Calculations on Ba5PS3 [P2/m] with r2SCAN+rVV10 (remark: the magnetic order is undecided) yield a maximum local magnetic moment of 0.05 Bohr magnetons and a magnetization of 0.03 T.
With r²SCAN, we obtain for the (210) face of Hf1 O6 Pb2 [#60] a surface energy γ of 1.2 J/m².
With r²SCAN, we obtain for Ag1 Ba2 Cu3 [#44] a V/N of 26 Å^3/atom.
With r²SCAN, we obtain for Ge16 Sc13 [#65] a Wulff shape elongation of 1.06 and an area fraction of the dominant facet family in the Wulff shape of 94 %.
With r2SCAN+rVV10, we obtain for Br1 Hg2 I7 Mo3 [#2] a B_0 of 15 GPa.
Calculations on CsSc2NbS4 [P2/c] with r2SCAN+rVV10 yield a V/N of 21 Å^3/atom.
Calculations on Cu2 Ga2 S1 Te3 [#5] with r2SCAN+rVV10 yield a density of 5.76 g/cm3, an E_compound − E_competing phases of 29 meV/atom and a crystal binding energy relative to isolated atoms of 3.50 eV per atom.
Calculations on the (112) face of As8 Os1 Rh15 [#111] (slab: large) with BEEF-vdW, on RPBE's structures yield an E_ads(H) from BEEF-vdW of -0.81 eV, an E_ads(S) from BEEF-vdW of -1.56 eV and a hydrogen adsorption energy minus sulfur adsorption energy with the BEEF-vdW functional of 0.74 eV.